{"compound": "Y3Al5O12 garnet", "experiment": "refractive index = 1.823 (garnet, at 1064 nm)", "method": "RPBE", "remark": "of the electrons alone, at long wavelengths", "refractive index": 1.90, "birefringence": 0.000}